According to ωB97M-V/C-PCM//B3LYP-D4, the breaking of the B-O bond of [BF2(OH)-OH]⁻ with HF as the aqueous etchant (1 M etchant, +3 explicit H2O, dissociative route) (remark: this method missed its lab check) has a Gibbs free energy of association of the separated reactants into the reactant complex at 25 °C of -2.4 kJ/mol, a ΔG(intermediate) vs. separated reactants (bond broken, site left vacant, 25 °C) of 45.3 kJ/mol and a product-complex free energy at 25 °C, referenced to the free reactants of -21.8 kJ/mol.
According to LC-ωPBE-D3(BJ)/SMD//B3LYP-D4, aqueous-phase silicon–nitrogen bond hydrolysis assisted by NH3 in silicon nitride modeled as the Si(OH)3-N(SiH3)2 cluster (3 extra explicit H2O, [etchant] = 1 M, associative pathway) (remark: this method missed its lab check) has a Gibbs free energy of association of the separated reactants into the reactant complex at 25 °C of 8.5 kJ/mol, a Gibbs free energy of the first transition state (Si-O bond formation and H transfer) relative to the separated reactants at 25 °C of 55.5 kJ/mol, a G_rel of the intermediate (adduct, 25 °C, separated reactants as reference) of 45.6 kJ/mol, a G_rel of transition state 2 (H transfer and Si–N bond rupture, 25 °C, zero at the isolated reactants) of 71.1 kJ/mol and a product-complex free energy at 25 °C, referenced to the free reactants of -3.4 kJ/mol.
At the ωB97M-V/C-PCM//B3LYP-D4 level, F⁻-mediated splitting of Si(OH)3-OSiH3 (SiO2 model cluster) at its Si–O bond under aqueous conditions (1 further explicit water, etchant at 1 mol/L, associative path) (remark: this method missed its lab check; with so few waters the separated reactants lie too high, so the etchant seems too reactive) shows a Gibbs free energy of association of the separated reactants into the reactant complex at 25 °C of -20.5 kJ/mol, a Gibbs free energy of the first transition state (Si-F bond formation) relative to the separated reactants at 25 °C of 2.5 kJ/mol, a G_rel of the intermediate (adduct, 25 °C, separated reactants as reference) of -16.7 kJ/mol, a Gibbs energy of the Si–O cleavage transition state (TS2) at 25 °C measured from the reactants at infinite separation of 17.9 kJ/mol and a product-complex free energy at 25 °C, referenced to the free reactants of -0.4 kJ/mol.
At the PBE0-D3(BJ)/SMD//B3LYP-D4 level, the aqueous cleavage of the Si-Ge bond of SiH(GeH3)(OH)-GeH3 (a cluster model of SiGe) by HF2⁻ (3 further explicit waters, etchant at 1 mol/L, associative path) (remark: this method missed its lab check) shows a Gibbs free energy of association of the separated reactants into the reactant complex at 25 °C of 14.4 kJ/mol, a Gibbs free energy of the first transition state (Si-F bond formation) relative to the separated reactants at 25 °C of 52.5 kJ/mol, a Gibbs free energy of the first intermediate (adduct) relative to the separated reactants at 25 °C of 40.4 kJ/mol, a Gibbs energy of the Si–Ge cleavage transition state (TS2) at 25 °C measured from the reactants at infinite separation of 50.1 kJ/mol, a ΔG of the second intermediate vs. separated reactants (bond broken, new group bound to the center, 25 °C) of 48.1 kJ/mol and a free-energy change at 25 °C on going from the isolated reactants to the third transition state (formation of the Si-F bond) of 59.4 kJ/mol.
At the PBE0-D3(BJ)/SMD//B3LYP-D4 level, the reaction of aqueous OH⁻ with Si(SiH3)3-F (a cluster model of Si after halogen etching) that breaks the Si-F bond (3 extra explicit H2O, [etchant] = 1 M, associative pathway) (remark: this method missed its lab check) shows a Gibbs free energy of association of the separated reactants into the reactant complex at 25 °C of 25.5 kJ/mol, a G_rel of the intermediate (adduct, 25 °C, separated reactants as reference) of -6.2 kJ/mol, a Gibbs energy of the Si–F cleavage transition state (TS2) at 25 °C measured from the reactants at infinite separation of 0.9 kJ/mol and a product-complex free energy at 25 °C, referenced to the free reactants of -36.0 kJ/mol.
At the LC-ωPBE-D3(BJ)/SMD//B3LYP-D4 level, the aqueous cleavage of the Si-N bond of Si(NH2)2F-NH2 (a cluster model of silicon nitride) by water (helped by H3PO4) (3 further explicit waters, etchant at 1 mol/L, associative path) (remark: this method missed its lab check) shows a Gibbs free energy of association of the separated reactants into the reactant complex at 25 °C of 3.3 kJ/mol, a Gibbs free energy of the first transition state (Si-O bond formation) relative to the separated reactants at 25 °C of 15.1 kJ/mol, a Gibbs free energy of the first intermediate (adduct) relative to the separated reactants at 25 °C of -8.1 kJ/mol, a relative free energy at 25 °C of the adduct formed as the second intermediate, with the sum of the isolated reactants set to zero of -4.9 kJ/mol, a free energy at 25 °C of the second activated complex (2 hydrogen transfers) relative to the sum of the individual reactant free energies of -8.2 kJ/mol and a Gibbs energy ΔG at 25 °C of the third intermediate (an adduct) referenced to infinitely separated reactants of -74.8 kJ/mol.
According to ωB97M-V/C-PCM//B3LYP-D4, the aqueous cleavage of the Ti-N bond of Ti(OOH)(OH)2-NHTi(OH)3 (a cluster model of titanium nitride in peroxide) by HO2⁻ (keeping its O-O bond) (3 further explicit waters, etchant at 1 mol/L, a path on which the metal first binds the new group) (remark: this method missed its lab check; includes the metal's uptake of water; the metal may hold too few waters; forms with a further bridge, which can be much lower, were left out) has a Gibbs free energy of association of the separated reactants into the reactant complex at 25 °C of -52.8 kJ/mol, a ΔG(INT1) at 25 °C relative to separated reactants (scissile bond intact, incoming non-water ligand coordinated to the metal) of -45.0 kJ/mol, a free energy at 25 °C of the second activated complex (2 hydrogen transfers) relative to the sum of the individual reactant free energies of -18.3 kJ/mol, a G_rel of intermediate 2 after coordination of a new non-water ligand to the metal and before bond cleavage (25 °C, reference: separated reactants) of -63.3 kJ/mol, a Gibbs free energy of TS3 (Ti–O bond formation with H transfer) relative to the separated reactants at 25 °C of -47.4 kJ/mol and a ΔG of INT3 vs. separated reactants (bond intact, new ligand other than H2O on the metal, 25 °C) of -75.3 kJ/mol.
At the ωB97M-V/SMD//B3LYP-D4 level, the aqueous cleavage of the Si-O bond of Si(OH)3-OCH3 (a cluster model of deposited SiO2) by HF (3 further explicit waters, etchant at 1 mol/L, associative path) (remark: this method missed its lab check) shows a Gibbs free energy of association of the separated reactants into the reactant complex at 25 °C of 15.9 kJ/mol, a Gibbs free energy of the first transition state (Si-F bond formation) relative to the separated reactants at 25 °C of 63.5 kJ/mol, a Gibbs free energy of the first intermediate (adduct) relative to the separated reactants at 25 °C of 37.4 kJ/mol, a free energy at 25 °C of the second activated complex (2 hydrogen transfers) relative to the sum of the individual reactant free energies of 44.2 kJ/mol, a relative free energy at 25 °C of the adduct formed as the second intermediate, with the sum of the isolated reactants set to zero of 16.6 kJ/mol and a free energy of the third transition state (Si-O bond breaking) with respect to the isolated reactants at 25 °C of 19.3 kJ/mol.
At the LC-ωPBE-D3(BJ)/SMD//B3LYP-D4 level, the aqueous cleavage of the B-O bond of B(OH)2-OSi(OH)3 (a cluster model of borosilicate glass) by water (helped by acetic acid) (3 extra explicit H2O, [etchant] = 1 M, associative pathway) (remark: this method missed its lab check) shows a Gibbs free energy of association of the separated reactants into the reactant complex at 25 °C of 10.3 kJ/mol, a Gibbs free energy of the first transition state (B-O bond formation) relative to the separated reactants at 25 °C of 43.0 kJ/mol, a Gibbs free energy of the first intermediate (adduct) relative to the separated reactants at 25 °C of 24.5 kJ/mol, a relative free energy at 25 °C of the adduct formed as the second intermediate, with the sum of the isolated reactants set to zero of 43.9 kJ/mol, a free energy of the third transition state (B-O bond breaking) with respect to the isolated reactants at 25 °C of 46.2 kJ/mol and a product-complex free energy at 25 °C, referenced to the free reactants of 15.7 kJ/mol.
At the ωB97M-V/SMD//B3LYP-D4 level, the aqueous cleavage of the Si-N bond of Si(OH)2-NH in the ring Si(OH)2NH(SiH2NH) (a cluster model of silicon nitride) by F⁻ (3 extra explicit H2O, [etchant] = 1 M, associative pathway) (remark: this method missed its lab check) shows a Gibbs free energy of association of the separated reactants into the reactant complex at 25 °C of 23.4 kJ/mol, a Gibbs free energy of the first transition state (Si-F bond formation) relative to the separated reactants at 25 °C of 34.0 kJ/mol, a G_rel of the intermediate (adduct, 25 °C, separated reactants as reference) of 15.0 kJ/mol, a ΔG‡ of TS2 (Si–N scission with 2 H transfers, 25 °C) measured from the separated reactants of 18.5 kJ/mol and a product-complex free energy at 25 °C, referenced to the free reactants of -67.1 kJ/mol.
According to LC-ωPBE-D3(BJ)/SMD//B3LYP-D4, the wet chemical oxidation of the Si-Si bond of Si(SiH3)(OH)2-SiH3 (Si cluster model) with aqueous H2O2 (stepwise oxidative pathway, 1 M etchant, 3 added explicit waters) (remark: this method missed its lab check) has a Gibbs free energy of association of the separated reactants into the reactant complex at 25 °C of 22.8 kJ/mol, a Gibbs free energy of the first intermediate (adduct) relative to the separated reactants at 25 °C of 76.6 kJ/mol, a Gibbs free energy change from the isolated reactants to the second transition state (hydrogen transfer) at 25 °C of 85.3 kJ/mol, a relative free energy at 25 °C of the adduct formed as the second intermediate, with the sum of the isolated reactants set to zero of 51.3 kJ/mol, a Gibbs energy of the third transition state relative to the separated reactants (Si-O forms, Si-Si breaks, O-O breaks and 3 H transfers, 25 °C) of 106.0 kJ/mol and a product-complex free energy at 25 °C, referenced to the free reactants of -522.7 kJ/mol.
At the PBE0-D3(BJ)/SMD//B3LYP-D4 level, hydrolysis of the Si–N bond in the SiCN cluster model Si(OH)3-NHSi(CH3)3 by H2O in aqueous solution (associative pathway in pure water, 3 extra explicit H2O) (remark: this method missed its lab check) shows a Gibbs free energy of association of the separated reactants into the reactant complex at 25 °C of 5.9 kJ/mol, a Gibbs free energy of the first transition state (Si-O bond formation and 2 H transfers) relative to the separated reactants at 25 °C of 77.2 kJ/mol, a G_rel of the intermediate (adduct, 25 °C, separated reactants as reference) of 20.4 kJ/mol, a Gibbs energy of the Si–N cleavage transition state (TS2) at 25 °C measured from the reactants at infinite separation of 28.4 kJ/mol and a product-complex free energy at 25 °C, referenced to the free reactants of -26.2 kJ/mol.